{"formula": "BaGeP", "sg": "Pmma", "xc": "r2SCAN+rVV10", "Ge–P nearest-neighbor distance [Å]": 2.22, "Ba–P nearest-neighbor distance [Å]": 3.28}
{"formula": "Pd₃IrY₂Ge₄", "sg": "#99", "xc": "r²SCAN", "position of the reflectivity dip [nm]": 420, "reflectivity at the dip [%]": 33}
{"formula": "SrLa2Pd4Ge4", "sg": "Immm", "xc": "r²SCAN", "⟨V_Bader⟩(Sr) [Å³]": 18.6, "⟨V_Bader⟩(La) [Å³]": 22.3, "⟨V_Bader⟩(Pd) [Å³]": 22.2, "⟨V_Bader⟩(Ge) [Å³]": 21.4}
{"formula": "PuLaKCl₆", "sg": "#163", "xc": "r2SCAN+rVV10", "electron band mass [m_e]": 27.00}
{"formula": "Y2ScTe2", "sg": "P4/mbm", "xc": "HSE06", "theoretical bandgap [eV]": 0.0}
{"formula": "Sc4Pd2AuIn", "sg": "R-3m", "xc": "r²SCAN", "density of states at the Fermi energy [per eV per atom]": 0.64}
{"formula": "ZnV₂Ti₃", "sg": "#123", "xc": "r²SCAN", "Ti–Zn nearest-neighbor distance [Å]": 2.73, "Ti–V nearest-neighbor distance [Å]": 2.75}
{"formula": "SnInIrCa", "sg": "#38", "xc": "r²SCAN", "hyperbolic window width [eV]": 0.00, "average interband ε₂ between 800 and 2500 nm": 27}
{"formula": "ZnPd₃La₂As₄", "sg": "#115", "xc": "r²SCAN", "magnitude of e²qQ/h at the Zn site [MHz]": 2.78, "frequency of the uppermost Zn NQR line [MHz]": 0.833}
{"formula": "FeTi₃V₂P₆O₂₄", "sg": "#146", "xc": "r2SCAN+U", "cell volume per atom [Å³/atom]": 12}
{"formula": "C₆H₉Br₂IN₂", "sg": "#2", "xc": "r2SCAN+rVV10", "splitting of the top two valence bands [eV]": 0.00}
{"formula": "Pb₃Lu", "sg": "#221", "xc": "r²SCAN", "⟨V_Bader⟩(Lu) [Å³]": 18.8, "⟨V_Bader⟩(Pb) [Å³]": 31.2}